cubic C [Fd-3m], Al on a lattice site next to Sn on a lattice site (AlC–SnC), charge 0, spin 1/2, about Cs symmetry, nucleus: C with 4 C at 1.52 to 1.55 Å, 4.19 Å from the atom with the most spin | DFT-HSE06 | isotropic ¹³C hyperfine coupling a: 14.3 MHz | axial ¹³C hyperfine coupling b (A∥ = a + 2b): 1.17 MHz | net spin on the atom (in its Voronoi cell): 0.010 electrons | net s spin on the atom (in its PAW sphere): 0.002 electrons | net p spin on the atom (in its PAW sphere): 0.004 electrons
zinc-blende SiC, antisite C on the Si sublattice next to a missing Si atom (CSi–VSi), 3C polytype, charge -1, spin 3/2, about Cs symmetry, nucleus: C with 3 Si at 1.83 Å, 3.62 Å from the atom with the most spin | DFT-HSE06 | isotropic ¹³C hyperfine coupling a: 47.2 MHz | axial ¹³C hyperfine coupling b (A∥ = a + 2b): 16.2 MHz | net spin on the atom (in its Voronoi cell): 0.562 electrons | net s spin on the atom (in its PAW sphere): 0.029 electrons | net p spin on the atom (in its PAW sphere): 0.281 electrons
monoclinic HfO2 [P2_1/c], C incorporated on the O sublattice next to Mg incorporated on the Hf sublattice (CO–MgHf), charge +1, spin 1/2, on the O site with 3 Hf at a mean 2.08 Å, about C1 symmetry, nucleus: C with 2 O at 1.41 to 1.43 Å, 1 Mg at 2.16 Å and 2 Hf at 2.40 to 2.66 Å, part of the defect and with the most spin | r2SCAN on HSE06 geometries (remark: in a test radical the isotropic part was over 25% off the all-electron value) | isotropic ¹³C hyperfine coupling a: 137 MHz | axial ¹³C hyperfine coupling b (A∥ = a + 2b): 70.7 MHz
rutile SnO2 [P4_2/mnm], C incorporated on the O sublattice (CO), charge +3, spin 1/2, about C1 symmetry, nucleus: C with 2 O at 1.37 to 1.38 Å and 1 Sn at 2.18 Å, part of the defect and with the most spin | DD-PBE0 on HSE06 geometries (remark: this charge is never the stable one; a lower, rearranged state exists) | isotropic ¹³C hyperfine coupling a: 101 MHz | axial ¹³C hyperfine coupling b (A∥ = a + 2b): 51.9 MHz | net spin on the atom (in its Voronoi cell): 0.490 electrons
HfZrO4 [Pc], C incorporated on the O sublattice next to Y incorporated on the Hf sublattice (CO–YHf), polar orthorhombic phase, Hf and Zr in alternate (001) planes, charge 0, spin 1/2, on the O site with 2 Hf and 2 Zr at a mean 2.19 Å, about C1 symmetry, nucleus: C with 1 O at 1.43 Å, 2 Zr at 2.22 to 2.25 Å, 1 Hf at 2.41 Å and 1 Y at 2.61 Å, part of the defect and with the most spin | PBEsol on HSE06 geometries (remark: this charge is never the stable one) | isotropic ¹³C hyperfine coupling a: 45.6 MHz | axial ¹³C hyperfine coupling b (A∥ = a + 2b): 56.7 MHz | net spin on the atom (in its Voronoi cell): 0.596 electrons